First-principles data

## (110)-oriented cubic Li₂S surface, 10.1 Å thin film
BLYP results
remark: doubtful: it includes the strain energy of another functional's geometry
surface formation energy: 0.43 J/m2

## (110)-oriented RuAl₂ surface in I4/mmm, no. 139, 13.4 Å thin film
LDA results
remark: doubtful: it includes the strain energy of another functional's geometry
surface formation energy: 2.17 J/m2

## (110)-oriented B1 CsCl surface, 12.2 Å thin film
PBE results
remark: doubtful: it includes the strain energy of another functional's geometry
surface formation energy: 0.18 J/m2

## Mg2ZnO3 in P-3m1
rigid-ion Morse (force field) results
mean atomic volume: 9.4 Å³ per atom

## MgSn3Zn2O6 in Pm, neutral O vacancy (next to 3 Sn and 1 Zn), 24-atom cell, from the pure elements
PBE+D3(BJ) results
energy of formation: 3.24 eV

## MgZn4O5 in Cm, N substituting for O (site 1 of 5), 1 in 15
PBEsol results
total magnetic moment per cell: 1 μB
maximum atom-resolved spin moment: 0.149 μB

## 3C-AlN, neutral Al on the N site, 32 atoms per supercell
PBE results
total magnetic moment per cell: 2.03 μB
maximum atom-resolved spin moment: 0.265 μB

## ordered Al₀.₂₅Ga₀.₇₅P₀.₁₂₅As₀.₈₇₅ in Cm, no. 8
r2SCAN results
mean atomic volume: 22.6 Å³ per atom

## (11-20)-oriented Ga₂AlN₃ surface in P3m1, no. 156, 4.7 Å thin film
PBEsol results
mean nearest-neighbour distance: 1.847 Å
film thickness (nucleus to nucleus): 3.303 Å
closest atom–atom distance: 1.797 Å

## ordered Sr₀.₅Ca₀.₅Mo₀.₅W₀.₅O₄ in I-4, no. 82
r2SCAN results
remark: doubtful: it includes the strain energy of another functional's geometry
formation energy: -2.83 eV atom⁻¹

## InGaSb2 in R3m, Te substituting for Sb (next to 4 In), 6.25% Te
r2SCAN results
lattice parameter along the a axis: 4.500 Å
c lattice constant: 44.36 Å
mean dopant–neighbour distance over the 4 closest atoms: 2.923 Å
per-atom volume change ΔV/V0: 1.192 %

## MnCuInAl in P4mm
PBE results
mean atomic volume: 15.3 Å³ per atom

## ZnPb in Pm-3m, neutral O interstitial, 32-atom cell, Pb-rich
PBE results
energy of formation: -1.88 eV

## silver subfluoride (Ag₂F), Na replacing Ag, x_Na = 12.5%
PBE results
remark: doubtful: the k-mesh, or the interpolation on it, may be too coarse
D(E) averaged from about 0.4 eV below to about 0.4 eV above EF: 0.117 states/eV per atom

## NbW2 in Fmmm, (100) surface, 8.0 Å film
SevenNet-0 (machine-learned potential) results
surface formation energy: 3.63 J/m2

## Hf2ZrSe3Te3 in Cm, sheet, 1 layer
PBE+D3(BJ) results
cleavage energy: 0.47 J/m2

## (11-20)-oriented ScGaAlN₃ surface in P3m1, no. 156, 4.8 Å thin film
PBE results
remark: doubtful: it includes the strain energy of another functional's geometry
surface formation energy: 1.64 J/m2

## B₂NAs in P3m1, no. 156
GFN1-xTB (tight binding) results
maximum zone-centre vibrational frequency of the computational cell: 918.4 cm-1

## cuprite (Cu₂O), (111) face, 9.8 Å thin film
PBE+rVV10L results
computed Eg: 0.54 eV
observed: bulk Cu2O (Pn-3m): band gap 2.1 eV (direct)

## (001)-oriented NaCO₂ surface in P2₁/c, no. 14, 15.6 Å thin film
PBEsol results
work function: 4.45 eV

## (100)-oriented CaMn₂Ge₂ surface in I4/mmm, no. 139, 5.9 Å thin film
LDA results
remark: doubtful: it includes the strain energy of another functional's geometry
surface formation energy: 1.74 J/m2

## (110)-oriented CrTi₃ZrN₅ surface in I4mm, no. 107, 8.6 Å thin film
r2SCAN results
net spin moment: 0.28 μB per atom

## tetragonal SrTiO3 in I4/mcm, (100) surface, 8.2 Å film
PBEsol results
remark: doubtful: the cells may differ in a second way, such as a distortion that only some of them made, so their differences needn't come from the stated change
mean nearest-neighbour distance: 1.992 Å

## (010)-oriented Sb₂SeTe₂ surface in C2/m, no. 12, 4.2 Å thin film
PET-MAD-S 1.6+D3(BJ) (machine-learned potential) results
surface formation energy: 0.25 J/m2